Calculations on vacancy-mediated migration of Ir in Ta<sub>2</sub>N in P-31m, no. 162 (on the Ta sublattice, in a pair with one Ta vacancy) with r2SCAN meta-GGA yield a Bader charge on Ir at the saddle point of -0.74 e, a magnetic moment of Ir at the transition state of 0 Bohr magnetons, a saddle-point relaxation volume of -1.9 Å³ and a shortest Ir-N interatomic distance at the saddle point of 2.02 angstrom. With r2SCAN meta-GGA, we obtain for interstitial Ir in amorphous ZrO<sub>2</sub> (charge state +3, averaged over the lowest-energy site in each cell) (remark: a learned potential made the glass) an electrons lost by Ir according to Bader charge analysis of 1.39 e and a total magnetization of 0.0 Bohr magnetons.